beta-GaS was studied in r²SCAN0, Reuss's bound, as under hydrostatic pressure, where its bulk modulus equals 14 GPa. Measurements on it find a bulk modulus of 37 GPa. Within PBE+D3, half-Heusler TiCoSb is found to have an elastic constant C33 of 286 GPa, an elastic constant C44 of 74.7 GPa and an elastic constant C66 of 74.7 GPa. LaNi12B6 (space group Cmc21) was studied in rVV10, where its energy of formation equals -0.35 eV/atom. rock-salt YS (space group #225) was studied in HSE06, where its Debye temperature equals 379 K. When it is measured, the Debye temperature is 387 K (NaCl structure, from elastic constants, from measured elastic constants). Within rev-vdW-DF2, C-type Y2O3 is found to have an energy of formation of -3.78 eV/atom. Experimentally, Y2O3 (Ia-3) has a formation enthalpy of -1905.3 kJ/mol (298 K). Ta5Ge3 (space group #140) was studied in B3LYP, where its energy of formation equals -0.32 eV/atom. wurtzite CdS (space group #186) was studied in r²SCAN+D4 (remark: the highest polar mode's), where its TO phonon at Γ equals 236 cm⁻¹. As measured, CdS (P63mc) has a zone-centre TO phonon of 233.5 cm⁻¹ (wurtzite, A1). Heusler Pd2HfGa was studied in revTPSS, where its volume equals 15.9 Å³/atom.